Computed values

* 1T-ZrSe₂, keeping the SnSe₂ lattice: PBE+D3(BJ) (remark: without LO-TO splitting) highest phonon wavenumber at q = 0 (without LO–TO splitting) 232 cm-1
* Al2PSb in R3m, at 8 GPa: GGA-PBEsol (remark: without LO-TO splitting) highest phonon wavenumber at q = 0 (without LO–TO splitting) 463 cm-1